Calculated properties

V<sub>3</sub>Se<sub>4</sub> (C2/m), (010) surface plane, 5.0 Å thick
functional: r²SCAN
remark: not the ground state; doubtful: this method may have relaxed the cell to another structure than the given one
surface energy per unit area: 0.80 J/m2

Zr<sub>4</sub>N<sub>5</sub> (I4/m), (100) surface plane, 3.6 Å thick
functional: PBEsol
surface energy per unit area: 1.65 J/m2

Ag<sub>2</sub>CuAl<sub>2</sub> (Imm2), (010) surface plane, 7.5 Å thick
functional: r²SCAN+SOC
remark: doubtful: it includes the strain energy of another functional's geometry
surface energy per unit area: 1.27 J/m2

Ti5Co6Ni (Immm), (001) surface, 17.8 Å film
functional: HSE06
remark: doubtful: it includes the strain energy of another functional's geometry
surface energy per unit area: 2.57 J/m2

YCu4Zn2 (I4/mmm), (101) surface, 11.6 Å film
functional: PBEsol
surface energy per unit area: 1.66 J/m2

CuAlSSe (Cc), (010) surface, 11.5 Å film
functional: HSE06
surface energy per unit area: 0.50 J/m2

Cs<sub>2</sub>Ge<sub>3</sub>Te<sub>5</sub> (C2/m), (010) surface plane, 6.5 Å thick
functional: LDA
remark: doubtful: it includes the strain energy of another functional's geometry
surface energy per unit area: 0.31 J/m2

Hf<sub>4</sub>CuGa (P4/mcc), (101) surface plane, 6.1 Å thick
functional: r²SCAN+SOC
remark: doubtful: it includes the strain energy of another functional's geometry
surface energy per unit area: 1.97 J/m2